DFT results

compound; method; Ga-O distance (new bond in the first product) [Å]; Ga-O Mayer bond order (new bond in the first product); Hirshfeld charge on the Ga in the first product [e]; H-F distance (new bond in the second product) [Å]; H-F Mayer bond order (new bond in the second product)
gas-phase conversion of Ga(OH)2F to Ga(OH)3 via protonolysis by H2O with release of HF; ωB97X-D3(BJ); 1.78; 1.16; 0.69; 0.93; 0.97